wurtzite BeO (P63mc), Si on Be's site, charge +2 by PBEsol (remark: the force constants are rough) → stretching force constant between Si and O (the 3 nearest O) 23.1 eV/Å², stretching force constant between Si and O (the 4th nearest O) 21.3 eV/Å²